r2SCAN, with independent particles run on Re2 Ta1 Ti1 (Fm3̄m, no. 225), gap: HSE06, wavelength: 365, period: 100, width: 30, height: 100 finished: film's refractive index n at 365 nm = 4.08, film's extinction coefficient k at 365 nm = 2.64
r2SCAN+rVV10 run on Ag1 Cd4 P11 (F4̄3m, no. 216) finished: density = 4.25 g/cm³, energy above competing phases = 138 meV/atom, cohesive energy = 2.99 eV/atom
r2SCAN with the gap of HSE06, with independent particles run on BiRhO3 (Pnma) finished: film's extinction coefficient k at 248 nm = 1.02, film's refractive index n at 248 nm = 2.91
a switching path (energies and Berry phases in r2SCAN) run on Bi2 Mn1 O6 Ti1 (P2₁, no. 4) finished: ideal switching field = 38.6 MV/cm
r²SCAN run on Y3RuO6 (R-3) finished: free path beyond which half of the heat is carried at 300 K by the Boltzmann equation in r2SCAN = 71.8 nm, share of the heat-carrying phonons' scattering that is by four-phonon collisions at 300 K by the Boltzmann equation in r2SCAN = 3.0 %
r2SCAN+rVV10 run on P2 S1 Te2 (R3̄m, no. 166), (011̄2) facet (remark: perhaps lowered by a distortion) finished: surface energy = 0.24 J/m2
r²SCAN run on Al4 Co2 O9 (P3̄c1, no. 165) finished: density = 4.82 g/cm³, energy above competing phases = 23 meV/atom, cohesive energy = 5.92 eV/atom
PBEsol, on the structure from r2SCAN+U run on Fe1 Nb1 O8 Ti2 (Amm2, no. 38) finished: electronic permittivity in PBEsol = 8.89
r2SCAN+rVV10 run on As4 Cd1 In2 Sn1 (I4̄, no. 82), (100) facet finished: surface energy = 0.77 J/m2
r2SCAN+rVV10 run on Ag2 Ge1 Mg1 Te4 (R3̄m, no. 166), (011̄8) facet finished: surface energy = 0.44 J/m2
r²SCAN run on Au1 Zn2 (P6̄2m, no. 189), (112̄1) facet finished: surface energy = 0.82 J/m2
r2SCAN+U run on Fe5 O6 (Cmc2₁, no. 36) finished: density = 5.55 g/cm³, energy above competing phases = 59 meV/atom
r2SCAN+rVV10 run on Ti(NO₃)₄ (titanium nitrate) (P2₁/c, no. 14) finished: bulk modulus = 13 GPa
isotropic Eliashberg theory in r2SCAN run on N1 O5 Sc6 (C2/m, no. 12) finished: superconducting temperature by isotropic Eliashberg theory = 3.2 K
r2SCAN+U+rVV10 run on MnV5Cl12 (P-3m1) finished: largest atomic moment = 4.47 μB, magnetisation = 0.00 T, lead of parallel spins over the best other order = -24 meV per magnetic atom
r²SCAN run on Al1 Cs1 O4 Ti1 (F4̄3m, no. 216), (331) facet finished: surface energy = 0.98 J/m2
r²SCAN run on FeB2 (P6/mmm) finished: mean linear thermal expansion at 300 K in the full quasi-harmonic approximation by r2SCAN = 7.8 10⁻⁶/K, share of the positive part of the expansion at 300 K that modes with a negative Grüneisen parameter cancel, by r2SCAN = 0.00 %
r²SCAN run on Al2 O5 Si1 (Cmcm, no. 63) finished: density = 3.66 g/cm³, energy above competing phases = 111 meV/atom, cohesive energy = 6.35 eV/atom [measured: Al2 O5 Si1 (andalusite, Pnnm): density = 3.2 g/cm³ (approximate)]
r2SCAN+U run on Cu2InMoO4 (R-3m) finished: magnetic moment = 0.00 μB/atom
Boltzmann equation in PET-MAD, on a structure that the potential relaxed and DFT didn't run on Be4 Po1 Te3 (P4̄3m, no. 215), temperature: 300 finished: mean lattice thermal conductivity at 300 K by the Boltzmann equation in a learned potential = 39.90 W/(m K), lattice thermal conductivity in its best direction at 300 K by the Boltzmann equation in a learned potential = 39.90 W/(m K), lattice thermal conductivity in its worst direction at 300 K by the Boltzmann equation in a learned potential = 39.90 W/(m K), ratio of the best direction's lattice thermal conductivity to the worst's at 300 K by the Boltzmann equation in a learned potential = 1.00, mean lattice thermal conductivity with one isotope of each element at 300 K by the Boltzmann equation in a learned potential = 50.83 W/(m K), mean width of the phonons, as a share of their frequency, at 300 K by the Boltzmann equation in a learned potential = 0.39 %
r²SCAN run on ZnSc8Hf3Ti4N16 (R3m) finished: width of the clear window above the lowest plasmon = 0.00 eV, width of the hyperbolic range of photon energy = 0.00 eV, chroma C* = 13, lightness L* = 43, redness a* = 3, yellowness b* = -12
r²SCAN run on YTiRuO6 (P21/m) finished: volume = 12.6 Å³/atom
GGA-PBEsol run on Fr2 O3 Si1 (C2/m, no. 12), (111̄) facet finished: surface energy = 0.14 J/m2
HSE run on Be1 Nb2 O8 Si1 (I4̄m2, no. 119) finished: magnetic moment = 0.00 μB/atom
r²SCAN run on N2 Nb2 O6 Ti1 Zr1 (P1̄, no. 2) finished: formation energy = -2.69 eV/atom
r²SCAN run on Co3 Fe2 Ga1 Ni1 Si1 (R3m, no. 160) finished: density = 8.13 g/cm³, energy above competing phases = 43 meV/atom, cohesive energy = 4.78 eV/atom, states at Fermi level = 0.66 per eV per atom
HSE06 with spin-orbit coupling run on La1 Sb1 Te3 (R3m, no. 160) finished: share of the conduction edge's spins on one axis in HSE06 = 50 %, spin splitting at the conduction edge in HSE06 = 285 meV, band gap with spin-orbit coupling in HSE06 = 0.49 eV, share of the valence edge's spins on one axis in HSE06 = 50 %, spin splitting at the valence edge in HSE06 = 140 meV, linear coefficient of the valence edge's spin splitting in HSE06 = 1.84 eV Å
r²SCAN run on MgZnNBr (Pna21) finished: bulk modulus = 44 GPa
HSE06 with spin-orbit coupling run on Al9 P9 Pb1 S36 Te2 (P1, no. 1) finished: share of Rashba's pattern in the valence edge's spins in HSE06 = 9 %
r²SCAN run on N6 Nb1 Sc5 (C2/m, no. 12) finished: shear modulus = 178 GPa, Young's modulus = 426 GPa
r²SCAN run on As6 Ga2 In4 Sr3 (P2/m, no. 10) finished: density = 5.37 g/cm³, energy above competing phases = 26 meV/atom, cohesive energy = 3.30 eV/atom
r²SCAN run on Al1 Ga2 N3 (P3m1, no. 156) finished: Debye mean of the sound speeds = 5.20 km/s, highest sound speed in any direction = 9.09 km/s, lowest sound speed in any direction = 3.61 km/s, acoustic impedance of a polycrystal = 43.3 MRayl, least lattice thermal conductivity at 300 K by Cahill's model = 1.46 W/(m K)